A germanium atom occupying an aluminum lattice site in alpha-aluminum oxide (charge 0, spin 1/2, about C3 symmetry, nucleus: Al with 6 O at 1.86 to 1.97 Å, 2.75 Å from the atom with the most spin) was studied in DD-PBE0 on HSE06 geometries (remark: this charge is never the stable one; the isotropic part lacks core polarization), where its isotropic hyperfine parameter a for ²⁷Al equals -2.93 MHz and its ²⁷Al anisotropic hyperfine constant b (A∥ = a + 2b) equals 0.59 MHz.
Within r²SCAN on HSE06 geometries, P on Al's site in wurtzite AlN (space group P63mc) (charge -3, spin 1/2, about C1 symmetry, nucleus: Al with 4 N at 1.82 to 1.89 Å, 3.13 Å from the atom with the most spin) (remark: this charge is never the stable one; the isotropic part lacks core polarization) is found to have an isotropic hyperfine parameter a for ²⁷Al of 44.2 MHz and a ²⁷Al anisotropic hyperfine constant b (A∥ = a + 2b) of 2.62 MHz.